DFT results

Substitutional arsenic on the sulfur site in Be5 O4 S1 (R3m, rhombohedral) (1 in every 4 substituted) was studied in PBE+D3(BJ) (remark: doubtful), where its M_tot per cell equals 0.000 μ_B and its max. atomic spin moment ms equals 0.000 μ_B.